DFT results

Cd4Hg2SeTe5 (P3m1), -2.4% biaxial strain in the (0001) plane
functional: PBEsol
strain along the (0001) plane normal: 2.066 %

bismuth(III) iodide (P-3, No. 147), +1.2% equibiaxial strain in (0001)
functional: PBE+D3(BJ)
strain along the (0001) plane normal: -0.455 %

CdCu2O4Sn (P-3m1, No. 164), +0.75% equibiaxial strain in (0001)
functional: PBEsol
strain along the (0001) plane normal: -0.562 %

NiBNP (P-6m2), +1.2% biaxial strain in the (0001) plane
functional: rev-vdW-DF2
strain along the (0001) plane normal: -1.327 %

Al2GaN4Sc (P3m1, No. 156), -1% equibiaxial strain in (0001)
functional: PBEsol
strain along the (0001) plane normal: 0.725 %

N8Si3Zr3 (R3, No. 146), -1.2% equibiaxial strain in (0001)
functional: r²SCAN
strain along the (0001) plane normal: 0.657 %

Co11Pd3 (P3m1, No. 156), -2.4% equibiaxial strain in (0001)
functional: PBEsol
strain along the (0001) plane normal: 1.575 %

lithium hexafluoroaurate (R-3, No. 148), +0.8% equibiaxial strain in (0001)
functional: PBEsol
strain along the (0001) plane normal: -0.553 %

BST 50/50 (R3m, No. 160), +1% equibiaxial strain in (0001)
functional: PBEsol
strain along the (0001) plane normal: -0.413 %

K3Sb2Cl9 (P321), -3% biaxial strain in the (0001) plane
functional: r²SCAN
strain along the (0001) plane normal: 2.171 %

α-ditantalum carbide (P-3m1, No. 164), -0.5% equibiaxial strain in (0001)
functional: PBEsol
strain along the (0001) plane normal: 0.293 %

Ge3Pb2Si (P3m1, No. 156), +1% equibiaxial strain in (0001)
functional: PBE
strain along the (0001) plane normal: -0.625 %

GaInN2 (P3m1, No. 156), +1.5% equibiaxial strain in (0001)
functional: LDA
strain along the (0001) plane normal: -0.922 %

wurtzite InSb (P63mc), +0.8% biaxial strain in the (0001) plane
functional: PBE
strain along the (0001) plane normal: -0.371 %

CsHgAs3O6 (R3), -1% biaxial strain in the (0001) plane
functional: r²SCAN
strain along the (0001) plane normal: 0.362 %

GeSe2Sn (R-3m, No. 166), +2.4% equibiaxial strain in (0001)
functional: PBE
strain along the (0001) plane normal: -2.181 %

zinc tin nitride (R3m, No. 160), -1% equibiaxial strain in (0001)
functional: r²SCAN
strain along the (0001) plane normal: 0.624 %

AlAsGaSb (P3m1, No. 156), -1% equibiaxial strain in (0001)
functional: PBEsol
strain along the (0001) plane normal: 0.463 %

Se4TaV (P-6m2, No. 187), -1% equibiaxial strain in (0001)
functional: PBE+D3(BJ)
strain along the (0001) plane normal: 0.459 %

Co7NiSi8 (R3), -0.75% biaxial strain in the (0001) plane
functional: PBEsol
strain along the (0001) plane normal: 0.582 %

CHf2N4Zr3 (R-3m, No. 166), +1% equibiaxial strain in (0001)
functional: r²SCAN
strain along the (0001) plane normal: -0.748 %

Mn6ScSi3Sn3 (P-6m2, No. 187), +2.4% equibiaxial strain in (0001)
functional: PBEsol
strain along the (0001) plane normal: -1.685 %

4H-carborundum, +1.5% equibiaxial strain in (0001)
functional: LDA
strain along the (0001) plane normal: -0.305 %

Cu2SSe (P3m1), -0.75% biaxial strain in the (0001) plane
functional: LDA
strain along the (0001) plane normal: 0.419 %